Computed values

## hexagonal FeGa₂Al₆ in P6̄2m, hexagonal
HSE06 hybrid DFT results
bulk modulus: 81 GPa

## tetragonal NaGaI₄ in I4̄, tetragonal
DFT (PBEsol) results
bulk modulus: 5 GPa

## monoclinic ordered CdSe₀.₈Te₀.₂ in C2/m, monoclinic
PET-OMAD-S (machine-learned potential) results
bulk modulus: 62 GPa

## rhombohedral CsK₂InCl₆ in R3̄, rhombohedral
DFT (PBEsol) results
bulk modulus: 16 GPa

## rhombohedral CsScSSe in R3m, rhombohedral
PET-OMAD-S (machine-learned potential) results
bulk modulus: 45 GPa

## Sc3TiBi2P2 in P3m1
DFT (PBEsol) results
bulk modulus: 88 GPa

## tetragonal MgCd₂Hg₂Se₅ in I4̄m2, tetragonal
MACE-MPA-0 (machine-learned potential) results
bulk modulus: 39 GPa

## tetragonal ScZr₄TiSi₄ in P4/m, tetragonal
PET-OMat-S (machine-learned potential) results
bulk modulus: 123 GPa

## cubic NbNiCuAl in F4̄3m, cubic
HSE06 hybrid DFT results
bulk modulus: 179 GPa

## tetragonal TiW₅Sb₂ in P4̄m2, tetragonal
DFT (PBEsol) results
bulk modulus: 242 GPa

## tetragonal CuInSn in P4₂/mmc, tetragonal
PET-MAD-S 1.6 (machine-learned potential) results
bulk modulus: 62 GPa

## hexagonal Hf₅TiS₆ in P6̄2m, hexagonal
DFT (PBEsol) results
bulk modulus: 162 GPa

## tetragonal CrLi₈ in I4/mmm, tetragonal
DFT (PBEsol) results
bulk modulus: 17 GPa

## LiNiO2 in P21/c
PET-OMat-S (machine-learned potential) results
bulk modulus: 115 GPa

## Rh2Cd3In in Fmmm
HSE06 hybrid DFT results
bulk modulus: 99 GPa

## tetragonal Nb₂Ni in I4/mcm, tetragonal
DFT (PBEsol) results
bulk modulus: 208 GPa